{"formula": "tetragonal InTe", "sg": "I4/mcm", "xc": "r²SCAN+rVV10", "plasmonic quality −ε1/ε2 at 633 nm": 0.00, "reflectance at 633 nm [%]": 42, "transmittance of daylight through a film 10 nm thick [%]": 26, "contrast of the reflectance between polarisations at 633 nm [points]": 4}
{"formula": "SnSb2Te", "sg": "R3m", "xc": "DFT (r2SCAN)", "plasmonic quality −ε1/ε2 at 633 nm": 0.00, "reflectance at 633 nm [%]": 56, "transmittance of daylight through a film 10 nm thick [%]": 15, "contrast of the reflectance between polarisations at 633 nm [points]": 10, "mean ε2 of the transitions between bands from 800 to 2500 nm": 22.5, "mean absorption of a small sphere in water from 700 to 1350 nm [μm² per μm³]": 2.7}
{"formula": "WC-type ZrSe", "xc": "DFT (r2SCAN)", "plasmonic quality −ε1/ε2 at 633 nm": 0.00, "reflectance at 633 nm [%]": 48, "share of daylight that a film 10 nm thick passes [%]": 28}
{"formula": "BaHgSn", "sg": "P63/mmc", "xc": "r²SCAN+rVV10", "plasmonic quality −ε1/ε2 at 633 nm": 0.41, "reflectance at 633 nm [%]": 54, "transmittance of daylight through a film 10 nm thick [%]": 38, "contrast of the reflectance between polarisations at 633 nm [points]": 40}
{"formula": "hexagonal ScAgGe", "sg": "P-62m", "xc": "DFT (r2SCAN)", "plasmonic quality −ε1/ε2 at 633 nm": 0.00, "reflectance at 633 nm [%]": 49, "transmittance of daylight through a film 10 nm thick [%]": 21, "contrast of the reflectance between polarisations at 633 nm [points]": 5, "mean ε2 of the transitions between bands from 800 to 2500 nm": 23.2, "mean absorption of a small sphere in water from 700 to 1350 nm [μm² per μm³]": 4.1}
{"formula": "NaCl-type SnS", "xc": "DFT (r2SCAN)", "plasmonic quality −ε1/ε2 at 633 nm": 0.00, "reflectance at 633 nm [%]": 52, "transmittance of daylight through a film 10 nm thick [%]": 14, "contrast of the reflectance between polarisations at 633 nm [points]": 0, "mean ε2 of the transitions between bands from 800 to 2500 nm": 14.9, "mean absorption of a small sphere in water from 700 to 1350 nm [μm² per μm³]": 2.4}
{"formula": "tetragonal HfGeTe", "sg": "P4/nmm", "xc": "r²SCAN+D4", "plasmonic quality −ε1/ε2 at 633 nm": 0.00, "reflectance at 633 nm [%]": 43, "share of sunlight that a flat surface absorbs [%]": 51, "transmittance of daylight through a film 10 nm thick [%]": 27}
{"formula": "Bi2SeI", "sg": "R-3m", "xc": "DFT (r2SCAN)", "plasmonic quality −ε1/ε2 at 633 nm": 0.00, "reflectance at 633 nm [%]": 40, "transmittance of daylight through a film 10 nm thick [%]": 32}
{"formula": "CuPtAsS2", "sg": "Cmc21", "xc": "r²SCAN+rVV10", "plasmonic quality −ε1/ε2 at 633 nm": 0.00, "reflectance at 633 nm [%]": 44}
{"formula": "tetragonal CaCu2Si2", "sg": "I4/mmm", "xc": "DFT (r2SCAN)", "plasmonic quality −ε1/ε2 at 633 nm": 0.22, "reflectance at 633 nm [%]": 44, "share of daylight that a film 10 nm thick passes [%]": 47}
{"formula": "orthorhombic VPd2", "sg": "Immm", "xc": "DFT (r2SCAN)", "plasmonic quality −ε1/ε2 at 633 nm": 0.00, "reflectance at 633 nm [%]": 60, "transmittance of daylight through a film 10 nm thick [%]": 12, "ratio of the second-greatest to the greatest of the three principal plasma energies": 0.87, "mean ε2 of the transitions between bands from 800 to 2500 nm": 47.3, "mean absorption of a small sphere in water from 700 to 1350 nm [μm² per μm³]": 3.6}
{"formula": "tetragonal BaMgSn", "sg": "P4/nmm", "xc": "r²SCAN+rVV10", "plasmonic quality −ε1/ε2 at 633 nm": 0.00, "reflectance at 633 nm [%]": 52, "transmittance of daylight through a film 10 nm thick [%]": 21, "contrast of the reflectance between polarisations at 633 nm [points]": 1}
{"formula": "orthorhombic KCuP3", "sg": "Cmmm", "xc": "DFT (r2SCAN)", "plasmonic quality −ε1/ε2 at 633 nm": 0.00, "reflectance at 633 nm [%]": 21, "transmittance of daylight through a film 10 nm thick [%]": 82, "contrast of the reflectance between polarisations at 633 nm [points]": 16, "redness a* less yellowness b*": 24}
{"formula": "Ti2CF2", "sg": "R-3m", "xc": "r²SCAN+rVV10", "plasmonic quality −ε1/ε2 at 633 nm": 0.00, "reflectance at 633 nm [%]": 33, "contrast of the reflectance between polarisations at 633 nm [points]": 4}
{"formula": "hexagonal BaIn2Sb2", "sg": "P63/mmc", "xc": "r²SCAN+rVV10", "plasmonic quality −ε1/ε2 at 633 nm": 0.00, "reflectance at 633 nm [%]": 45, "transmittance of daylight through a film 10 nm thick [%]": 24, "contrast of the reflectance between polarisations at 633 nm [points]": 6}
{"formula": "NbAs", "sg": "I41md", "xc": "DFT (r2SCAN)", "plasmonic quality −ε1/ε2 at 633 nm": 0.00, "reflectance at 633 nm [%]": 51, "transmittance of daylight through a film 10 nm thick [%]": 23, "contrast of the reflectance between polarisations at 633 nm [points]": 2, "mean ε2 of the transitions between bands from 800 to 2500 nm": 26.9, "mean absorption of a small sphere in water from 700 to 1350 nm [μm² per μm³]": 3.9}
{"formula": "YGaI", "sg": "P-3m1", "xc": "DFT (r2SCAN)", "plasmonic quality −ε1/ε2 at 633 nm": 0.00, "reflectance at 633 nm [%]": 46, "transmittance of daylight through a film 10 nm thick [%]": 37}
{"formula": "Ni3In2Se2", "sg": "R-3m", "xc": "r²SCAN+rVV10", "plasmonic quality −ε1/ε2 at 633 nm": 0.00, "transmittance of daylight through a film 10 nm thick [%]": 33, "contrast of the reflectance between polarisations at 633 nm [points]": 11}
{"formula": "monoclinic Ba3Hg2Sb4", "sg": "C2/m", "xc": "r²SCAN+rVV10", "plasmonic quality −ε1/ε2 at 633 nm": 0.00, "reflectance at 633 nm [%]": 44, "transmittance of daylight through a film 10 nm thick [%]": 26, "contrast of the reflectance between polarisations at 633 nm [points]": 9}
{"formula": "hexagonal NbMoB4", "sg": "P6/mmm", "xc": "DFT (r2SCAN)", "plasmonic quality −ε1/ε2 at 633 nm": 0.94, "reflectance at 633 nm [%]": 74, "transmittance of daylight through a film 10 nm thick [%]": 19}